Task: estimate the GGA-PBEsol result for Ga₂AlP₂As (P3m1, trigonal).
Answer: frequency of the lowest Γ-point optical mode (negative values denote imaginary frequencies) 66.50 1/cm